1. rutile SnO2(110) fluorinated to a coverage of 9.3 F atoms/nm², reaction Sn(tfac)2* + 2 F* → Sn vacancy + SnF2(tfac)2(g) (tfac = trifluoroacetylacetonate) at a top Sn atom (originally bonded to 5 O and 1 F), 1.29 nm² cell: r²SCAN+rVV10 (remark: not checked against measurements; a state may be metastable; sensitive to the slab's thickness) desorption energy of the etching product 2.91 eV
2. trimolybdenum silicide (Mo3Si) (Pm-3n, cubic), diffusion of interstitial chlorine, under 1 bar each of HCl and H2, as if the solution stayed dilute and no compound formed: PBEsol + harmonic transition-state theory on rescaled r²SCAN geometries and vibrations (remark: not checked against measurements; one hop wasn't confirmed by a DFT saddle, so a barrier may be higher) log₁₀[Φ/(atoms m⁻¹ s⁻¹)] at 100 °C -95.2, log₁₀[Φ/(atoms m⁻¹ s⁻¹)] at 400 °C -45.4, log₁₀[Φ/(atoms m⁻¹ s⁻¹)] at 800 °C -22.2
3. Si(100)-(2×1), with one H on each dimer atom, reaction Si-H* + Al(acac)3 → Si-Al(acac)2* + Hacac (ligand exchange on a hydrogen-ended surface), 1.18 nm² cell: HSE06-D3(BJ)//r²SCAN+rVV10 (remark: not checked against measurements; crowded by its periodic images) ΔE‡ relative to the adsorbed reactants 2.18 eV, energy of the transition state with respect to the infinitely separated reactants 1.34 eV, backward activation energy from the adsorbed product complex 0.15 eV
4. non-crystalline Ga-Zn oxide of metal composition Ga:Zn = 2:1, Ga atom (with a share of the trapped electrons; neighbours O at 1.87, 1.89 and 1.90 Å; nearest metal Ga at 2.63 Å; 1.45 Å from the defect) at an O vacancy (charge 0; the missing O was bonded to 3 Ga; nearest metals Ga at 1.4 Å, Ga at 1.6 Å, Ga at 2.0 Å, Zn at 3.4 Å and Ga at 3.5 Å): r²SCAN (remark: not checked against measurements; a learned potential made the glass; with the core hole its sign may differ) Ga 1s BE shift (initial state only) vs. mean Ga BE of the defect-free film 0.05 eV, ΔEB(Ga 1s, initial state) with respect to the same site in the defect-free cell 0.19 eV
5. non-crystalline Ga-Zn oxide of metal composition Ga:Zn = 1:2, H atom (of a hydroxyl; nearest O at 0.985 and 1.84 Å; its O has Zn at 1.99 Å (which has 4 O), Zn at 2.01 Å (4 O), Zn at 2.03 Å (5 O)) at interstitial H (charge +1; as a hydroxyl; nearest metals Zn at 2.4 Å, Zn at 2.4 Å, Zn at 2.4 Å, Ga at 2.6 Å and Zn at 2.8 Å): HSE06 on r²SCAN geometries (remark: such values missed their lab check, which had only other elements; a learned potential made the glass; includes a lasting rearrangement of the glass) quadrupolar coupling C_Q(²H) 0.232 MHz, electric field gradient asymmetry parameter 0.03
6. reaction Rh(CH2CHCHCH2)(Cp)* → Rh(Cp)* + CH2CHCHCH2* on Rh(211) precovered with 7.9 O per nm², 1.78 nm² cell: harmonic transition-state theory on RPBE//rev-vdW-DF2 (remark: the surface itself rearranges; the layer rearranges into a higher form than its reference, and a lower one may exist; only an estimate, as no saddle converged; may be too fast, as any rise to the separated fragments isn't counted) log10 of the reactive uptake coefficient at 300 °C, excluding site blocking by the layer -14.6
7. Au adatom on Ag(100): transition-state theory on PBEsol with r²SCAN+rVV10's prefactor (remark: the same calculation in r2SCAN+rVV10 missed its lab check on barriers; the prefactor is assumed, and may be tenfold off) kex per path, adatom ↔ surface atom (T = 25 °C) 29 s⁻¹, kex per path, adatom ↔ surface atom (T = 100 °C) 4400 s⁻¹, kex per path, adatom ↔ surface atom (T = 250 °C) 1.3e+06 s⁻¹, kex per path, adatom ↔ surface atom (T = 400 °C) 3.2e+07 s⁻¹
8. S adatom on Mo(211): GGA-PBEsol (remark: the same calculation in r2SCAN+rVV10 missed its lab check on barriers) ΔE_hop, easy direction 0.355 eV, Ed (hopping, second easiest direction) 0.425 eV
9. amorphous indium gallium zinc oxide with an atomic ratio of In:Ga:Zn = 2:1:3, O atom (neighbours Zn at 1.94 Å (which has 4 O), Ga at 2.01 Å (5 O), Zn at 2.12 Å (4 O), In at 2.33 Å (6 O); 3.14 Å from the defect) at an O vacancy (charge +2; the missing O was bonded to 2 Ga and 2 Zn; nearest metals Ga at 1.9 Å, Zn at 2.4 Å, Ga at 2.4 Å, Zn at 2.5 Å and Zn at 3.6 Å), 1 eV broadening, energy scale calibrated to ZnO's measured peak: r²SCAN with half a core hole (remark: not checked against measurements; a learned potential made the glass; includes a lasting rearrangement of the glass) maximum cross-section σ_max of the 1st of 3 O K-edge absorption peaks 1.43 Mb, O K-edge absorption cross section at the 2nd of 3 peaks 0.75 Mb, oxygen K-edge X-ray absorption cross section at peak 3 of 3 0.51 Mb
10. GeSe2 with an amorphous structure, one NH3 molecule, at one cell's bottleneck, in a ring of 10 Ge and 10 Se atoms, centred 2.37 Å from the nearest atom of the undisturbed glass, closest contact N to Se 2.65 Å: PBE0-D3(BJ) on r²SCAN+rVV10 geometries (remark: not checked against measurements; a learned potential made the glass; the top is approximate, as no saddle converged) overall permeation barrier along the optimal minimum-energy path (MEP) through the glass, referenced to the isolated gas species -0.02 eV, diffusion activation energy ED (maximum along the most favourable pathway through the glass, measured from the most stable site) 0.55 eV
11. non-crystalline In-Ga oxide of metal composition In:Ga = 3:1, In atom (bonded to 4 O; to 5 O without the defect; 2.33 Å from the defect) at an O vacancy (charge +2; the missing O was bonded to 3 In and 1 Ga; nearest metals Ga at 2.0 Å, In at 2.3 Å, In at 2.7 Å, In at 2.8 Å and In at 3.1 Å): HSE06 on r²SCAN geometries (remark: such values missed their lab check, which had only other elements; a learned potential made the glass) ¹¹⁵In NMR quadrupolar coupling parameter C_Q 254 MHz
12. bare monoclinic HfO2(-111), surface Hf atom (bonded to 6 O, and to O of the adsorbate; 1.1 Å below the adsorbate-free surface's top heavy atom; one of 3 alike) beside the adsorbed product of the step Ti(OiPr)4 → Ti(OiPr)3* + OiPr*, coverage 0.76 per nm²: PBEsol ΔSCF on r²SCAN+rVV10 geometries (remark: its lab check passed, but had no case like this; its calibration, in a metal, may not carry over; the product may have lower forms; less sure for a transition metal in a compound) EB(Hf 4f7/2) (adsorbate-free surface E_vac = 0, calibrated to one experimental line) 21.20 eV
13. AlAs (F-43m), recoiling As atom, bonded to 4 Al, 144-atom cell at 0 K, kicked about 3° off [111], 68° from pointing at a bonded neighbour, on a line that passes 2.1 Å from the Al atom 4.2 Å ahead: r²SCAN molecular dynamics maximum PKA displacement at a recoil energy of 6.91 eV 2.06 angstrom, maximum PKA displacement at a recoil energy of 8.29 eV 2.28 angstrom, maximum PKA displacement at a recoil energy of 9.95 eV 2.56 angstrom, maximum PKA displacement at a recoil energy of 11.9 eV 3.14 angstrom, maximum PKA displacement at a recoil energy of 13.1 eV 3.92 angstrom, maximum PKA displacement at a recoil energy of 14.3 eV 5.48 angstrom
14. O vacancy near the interface of HfO2/SiO2 on the Si(001) substrate, 1.8 Å into the amorphous HfO2 from interface 3, the second interface of SiO2 with HfO2, at a site bonded to 3 Hf, Fermi level at the VBM of Si, against O2 molecules: HSE (remark: one site in one model; a lower structure may be missing; not checked against measurements) ΔHf (q = +2) 4.52 eV
15. diffusion of B along the Σ9 (221)[1-10] symmetric tilt grain boundary of fcc Ir: r²SCAN (remark: this method missed its lab check) activation energy for migration of interstitial B along [1-10] 0.31 eV, activation energy for migration of interstitial B along [11-4] 3.35 eV
16. amorphous gallium tin oxide (Ga:Sn = 1:1 in atomic ratio) with interstitial hydrogen, charge -1, as a hydroxyl whose O is bonded to Ga at 1.83 Å, Sn at 2.11 Å, with the next O 1.8 Å from H: r²SCAN (remark: a learned potential made the glass; this method's wavenumbers just missed their lab check) harmonic vibrational frequency of the O-H stretch 3589 cm-1, O–H bond length 0.971 angstrom, Bader atomic charge of H 0.64 e
17. bare Ta(110) following oxygen adsorption, 26.1 × 10¹⁴ cm⁻² O added, removal of one surface atom as TaO2(g), 0.92 nm² cell: rev-vdW-DF2//r²SCAN+rVV10 (remark: not checked against measurements; a rebuilt layer, which a real surface needn't reach; an upper bound) removal energy at the easiest site found, with any ligands taken from the surface 6.02 eV
18. Si–Si oxidation in Si(OH)3–SiH2OH (Si cluster model) by CH3COOOH(aq), 3 further explicit waters, etchant at 1 mol/L, multistep oxidation: ωB97M-V/SMD//B3LYP-D4 (remark: this method missed its lab check; the change with temperature is unreliable; a lower path may exist) ΔG‡ at 80 °C (maximum rise in G from the reactants or any prior minimum) 96.7 kJ mol⁻¹, log₁₀(k_TST/s⁻¹) per bond (80 °C, [etchant] = 1 M) -1.4
19. indium phosphide (InP), (N(P) + P(In)) complex, charge +1, spin 1/2, about C3v symmetry, nucleus: P with 3 P at 2.26 Å, part of the defect, 3.23 Å from the atom with the most spin: HSE (remark: this charge is never the stable one; the isotropic part lacks core polarization) ³¹P isotropic hyperfine interaction a_iso 372 MHz, axial hyperfine parameter b of phosphorus-31 (with A∥ = a + 2b) 16.2 MHz
20. anatase titanium dioxide (I41/amd, tetragonal), V(Ti), net spin 0 μB at charge -2 and 1 μB at charge -3, in a metastable form at charge -2: HSE (remark: one charge is never the lowest (negative U); a lower electronic state was found; one vibration describes it poorly; from an extrapolated curve; such values missed their lab check) Huang–Rhys factor for lattice relaxation after the charge-state change -2 → -3, evaluated in charge state -3 100
21. t-HfO2 (101) slab in vacuum (P42/nmc, 6 cation layers), indexed on a 3.6 × 3.6 × 5.2 Å cell, with 2 H2O taken up on each face, doped with 2 Y for Hf and 1 O vacancy per 45 Å² cell, dopants in the second cation layer at the face with the lower vacuum level before doping: r²SCAN+rVV10 (remark: not checked against measurements; sensitive to the arrangement of H; the k-mesh can miss a band edge) E_vac − E_VBM at the face with the higher vacuum level before doping 6.92 eV, surface ionization energy, face with the lower undoped-film vacuum level 5.55 eV, electron affinity at the face with the higher vacuum level before doping 2.79 eV, electron affinity at the face with the lower pre-doping vacuum level 1.42 eV, calculated Eg (counting any surface states) 4.14 eV
22. Nb2N (P-31m), Be migration by the interstitial mechanism: RPBE on r²SCAN geometries (remark: not checked against measurements) migration barrier within the (001) plane 2.02 eV, 3D migration barrier 2.86 eV, highest saddle-point energy along the Be diffusion path relative to bulk Be 3.96 eV
23. non-crystalline Ga-Zn oxide of metal composition Ga:Zn = 1:1, O atom (bonded to 2 Ga and 1 Zn; 2.96 Å from the defect) at an O vacancy (charge 0; the missing O was bonded to 1 Ga and 3 Zn; nearest metals Zn at 1.6 Å, Ga at 1.6 Å, Zn at 1.8 Å, Ga at 3.0 Å and Zn at 3.0 Å): r²SCAN (remark: such values missed their lab check; a learned potential made the glass) ¹⁷O quadrupole coupling C_Q (eQV_zz/h) 6.29 MHz, electric field gradient asymmetry parameter 0.51
24. amorphous In-Ga-Zn oxide (In:Ga:Zn = 1:3:2), O atom (bonded to 2 In and 1 Ga at 1.83 to 2.20 Å), defect-free, quenched sample 8: HSE06 on r²SCAN geometries (remark: such values missed their lab check; a learned potential made the glass) ¹⁷O quadrupole coupling C_Q (eQV_zz/h) 3.76 MHz
25. gas-phase conversion of SnCl3I to SnCl2I2 via protonolysis by HI with release of HCl: PBE0-D3(BJ)//ωB97X-D3(BJ) H(products) − H(reactants) at 298 K -25.5 kJ mol⁻¹
26. Sn(CH3)4 + GeH2 → Sn(GeH2CH3)(CH3)3 (insertion, gas phase): ωB97M-V//ωB97X-D3(BJ) H(products) − H(reactants) at 298 K -193.3 kJ mol⁻¹, reaction free energy ΔG at 100 °C and 1 bar -141.3 kJ mol⁻¹, reaction free energy ΔG at 200 °C and 1 bar -126.8 kJ mol⁻¹, reaction free energy ΔG at 300 °C and 1 bar -112.2 kJ mol⁻¹, reaction free energy ΔG at 400 °C and 1 bar -97.7 kJ mol⁻¹
27. alpha-alumina, (Cl(O) + Ge(Al)) complex, in its lowest form at each charge: DD-r²SCAN (remark: not checked against measurements) relaxation volume in charge state -2 with the Fermi level at the valence band maximum 30.2 Å³, relaxation volume for q = -2, EF at the CBM 14.1 Å³, rate of change of the formation energy with equibiaxial tensile strain in (001), charge -2, Fermi level at the top of the valence band -1046 meV/%, rate of change of the formation energy with uniaxial-stress tensile strain along [100], q = -2, Fermi energy at the valence band edge, lowest value over orientations -409 meV/%, maximum strain derivative of the defect formation energy over orientations, uniaxial tension along [100], charge state -2, Fermi level at the VBM -314 meV/%
28. rutile GeO2 (P42/mnm), Ba on Ge's site: HSE Ba–O nearest-neighbour bond length for charge +1 2.13 angstrom, Ba displacement from the ideal lattice site, charge state +1 0.45 angstrom, Ba–O nearest-neighbour bond length for charge 0 1.97 angstrom, Ba displacement from the ideal lattice site, charge state 0 0.64 angstrom, Ba–O nearest-neighbour bond length for charge -1 2.14 angstrom, Ba displacement from the ideal lattice site, charge state -1 0.55 angstrom
29. SiH3N(CH3)2(ads) → SiH2N(CH3)2(ads) + H(ads) on WSi2(112) (tetragonal, Si termination, Br precoverage 6.4 nm⁻²), 1.24 nm² cell: harmonic transition-state theory on r²SCAN+rVV10//rev-vdW-DF2 (remark: the same calculation in rev-vdW-DF2 missed its lab check on clean surfaces' barriers; the layer has a lower arrangement that the search missed; the surface itself rearranges; the layer rearranges into a higher form than its reference, and a lower one may exist; DFT didn't follow the whole path; may be too fast, as any rise to the separated fragments isn't counted) log10 of the reactive uptake coefficient at 300 °C, excluding site blocking by the layer -11.0
30. molybdenite (molybdenum disulfide) (P63/mmc, hexagonal), (O(S) + W(Mo)) complex, 2H polytype, at the measured lattice, charge 0, atom: W with 1 O at 2.05 Å and 5 S at 2.39 to 2.41 Å, part of the defect: r²SCAN ΔSCF (remark: such values missed their lab check, which had only other elements) W 4f core-level binding energy shift relative to substitutional W on the Mo site in charge state 0 0.26 eV, initial-state contribution to the W 4f core-level shift relative to substitutional W on the Mo site in charge state 0 0.26 eV, final-state screening term in ΔEB(W 4f) relative to W_Mo(q = 0) 0.00 eV
31. alpha-cristobalite SiO2 (101) surface carrying 4.9 × 10¹⁴ single silanols/cm², band of the O-H stretch of weakly hydrogen-bonded OH bonded to Si (the higher in wavenumber of 2 such; 2 modes per cell) at the reacting site after the step O-Ru(C5H5)* + HCOOH → O-Ru(O2CH)* + CpH (earlier: RuCp2 binds at O-H and loses Cp as CpH), 1.6 nm² cell: rev-vdW-DF2 (remark: not checked against measurements; the product may have lower forms) infrared intensity I⊥ (per cell, field perpendicular to the surface plane) 25 km/mol
32. O-site vacancy in an amorphous InGaZnO4 model cooled at 3 K/ps, Fermi level at the conduction band minimum, against ½O2: HISS (remark: a learned potential made the glass; not checked against measurements) σ(E_f) over sites, q = +2 0.76 eV